DFT results

With PBEsol, we obtain for wz-AlN ((0001) film at +3% biaxial strain, lowest unconstrained path found for polarization reversal in 48 formula units) (remark: not checked against measurements) a switching barrier of 78.1 meV per formula unit.
Calculations on tetragonal HfO₂:Sn (P42/nmc, Sn at 6.25% of cations) (stress-free, one quasi-random Hf30Sn2O64 cell) with r2SCAN+rVV10 (remark: this method missed its lab check) yield an energy relative to the polar Pca21 phase of 73.8 meV per formula unit.
Calculations on an O atom (neighbours Ga at 1.93 Å (which has 5 O), Zn at 1.97 Å (4 O), In at 2.18 Å (5 O), In at 2.34 Å (4 O); 4.65 Å from the defect) at an O vacancy holding one H (charge 0; as H on metal; the missing O was bonded to 1 In, 1 Ga and 1 Zn; nearest metals Ga at 1.7 Å, Zn at 1.9 Å, Zn at 2.9 Å, In at 3.1 Å and In at 3.6 Å) in amorphous InGaZnO4 of low density (5.24 g/cm³) with r2SCAN (remark: a learned potential made the glass; it may ionize in a larger cell) yield a net s spin on the atom (in its PAW sphere) of 0.006 electrons and a net p spin on the atom (in its PAW sphere) of 0.034 electrons.
With transition-state theory on r2SCAN+rVV10, we obtain for the reaction O-H* + SiH2(NEt2)2 → O-SiH(NEt2)2* + H2 (SiH2(NEt2)2 = bis(diethylamino)silane) on amorphous SiO₂ with 4.1 OH/nm² (1.45 nm² cell, gas at 10 Pa) (remark: this method missed its lab check on sticking probabilities; one patch of a glass that a learned potential made; the adsorbed and transition states count from slightly different forms of the surface; the slab has a lower form; with estimated vibrations) a log10 of the net rate per site in s⁻¹, ignoring competing reactions (150 °C) of -7.3, a log10 of the net rate per site in s⁻¹, ignoring competing reactions (250 °C) of -6.7, a log10 of the net rate per site in s⁻¹, ignoring competing reactions (350 °C) of -6.3 and a log10 of the net rate per site in s⁻¹, ignoring competing reactions (450 °C) of -6.0.
With LDA, we obtain for wurtzite Al₀.₇₅Sc₀.₂₅N with hafnium substituted on 12.5% of cation sites and a compensating cation-vacancy concentration of 4.17% of cation sites (stress-free, one quasi-random Al28Sc12Hf6N48 cell) (remark: the same calculation in r2SCAN+rVV10 missed its lab check) an optical permittivity perpendicular to c of 5.64 and an optical permittivity along c of 6.04.
With r2SCAN, we obtain for the complex formed by a C-for-O substitution and a Si-for-Ga substitution in beta-Ga₂O₃ (C2/m, #12) (in its lowest form at each charge) (remark: not checked against measurements) a lowest principal value of the elastic dipole (positive if it expands the crystal) (charge -1, Fermi level at the valence band top) of 1.7 eV, a middle principal value of the elastic dipole (positive if it expands the crystal) (charge -1, Fermi level at the valence band top) of 2.2 eV and a highest principal value of the elastic dipole (positive if it expands the crystal) (charge -1, Fermi level at the valence band top) of 7.2 eV.
Calculations on a Ta interstitial in B20 RuSi (with the pure elements as reservoirs) with r2SCAN with HSE06 band edges (remark: an unsure finite-size correction; not converged with the cell's size; a lower state may be missing; the guest may have taken a host atom's site; not checked against measurements) yield a formation energy with Fermi level in mid gap of 5.54 eV and a most stable charge with Fermi level in mid gap of 3 e.
With HSE06 on r2SCAN+rVV10 geometries, we obtain for rock-salt MgO with 4 Be for Mg in 16 formula units (one quasi-random cell, (111) film at +1% biaxial strain, space group P1) (remark: not checked against measurements; for one orientation of the dopants) a calculated band gap of 6.4 eV.
With PBEsol + Boltzmann transport with a constant relaxation time, we obtain for YRh₂Si₂ (I4/mmm, #139) (r2SCAN structure) (remark: the same calculation in r2SCAN missed its lab check on Hall coefficients for a constant mean free path) an ordinary weak-field Hall coefficient at 295 K (negative if electron-like) (field along a) of 6.56 ×10⁻¹⁰ m³/C, an ordinary weak-field Hall coefficient at 295 K (negative if electron-like) (field along c) of 6.05 ×10⁻¹⁰ m³/C and an ordinary weak-field Hall coefficient at 295 K (negative if electron-like) (averaged over directions) of 6.39 ×10⁻¹⁰ m³/C.
With r2SCAN, we obtain for an O atom (neighbours Zn at 1.88 Å (which has 4 O), Zn at 1.90 Å (4 O), In at 2.04 Å (3 O); 3.71 Å from the defect) at an O vacancy (charge +1; the missing O was bonded to 1 In and 2 Zn; nearest metals In at 1.7 Å, Zn at 2.1 Å, Zn at 2.7 Å, In at 3.6 Å and In at 3.6 Å) in amorphous InZnO_x (In/Zn = 5/1) (remark: a learned potential made the glass; this form is never the stable one in HSE06) a net s spin on the atom (in its PAW sphere) of 0.003 electrons and a net p spin on the atom (in its PAW sphere) of 0.055 electrons.
With r2SCAN+rVV10, we obtain for tetragonal (P42/nmc) ZrO2 with La on 6.25% of the cation sites, Al on 6.25% of the cation sites and compensating vacancies on 3.12% of the O sites (stress-free, one quasi-random Zr28La2Al2O62 cell) (remark: the tetragonal cell is distorted, and is tetragonal only on average) an effective coordination number of La of 7.5, a mean bond length of La of 2.464 Å, an effective coordination number of Zr of 6.6, a mean bond length of Zr of 2.144 Å, an effective coordination number of Al of 4.0 and a mean bond length of Al of 1.800 Å.
Calculations on benzotriazole adsorbed on bare molybdenum(110) (1.12 nm² cell) with optB88-vdW//r2SCAN+rVV10 (remark: not checked against measurements) yield a molecular adsorption energy (negative if bound) of -3.49 eV.